Simulation summary

tetragonal LaRh2Si2N (I4/mmm) (+4.5% biaxial strain in (100), no Poisson relaxation) was studied in rev-vdW-DF2, where its density of states within about 0.2 eV of the Fermi energy equals 0.416 states/eV per atom. orthorhombic LaYGaSn (Amm2) was studied in r2SCAN, where its enthalpy of formation equals -0.82 eV/atom.